First-principles data

bare β-Ga2O3(010), surface Ga atom (bonded to 3 O, and to Cl of the adsorbate; 0.2 Å below the adsorbate-free surface's top heavy atom) beside reacted AlMe2Cl (split into CH3AlCl (on Ga and O) and CH3 (on Ga)), coverage 0.73 per nm² by r2SCAN on r2SCAN+rVV10 geometries (remark: the surface is metastable, as it has a lower form; other products may be lower) -> Bader charge on Ga in the ground state 1.82 e, Bader charge on Ga in the core-hole state, including the charge of the hole 2.19 e
bare (10-10) face of GaN, surface Ga atom (bonded to H and 3 N; 0.1 Å above the adsorbate-free surface's top heavy atom) beside reacted SiH3(NiPr2) (split into C6H16NSi (on Ga and N) and H (on Ga)), surface concentration Γ = 1.01 nm⁻² by r2SCAN on r2SCAN+rVV10 geometries (remark: other products may be lower) -> Bader charge on Ga in the ground state 1.46 e, Bader charge on Ga in the core-hole state, including the charge of the hole 1.77 e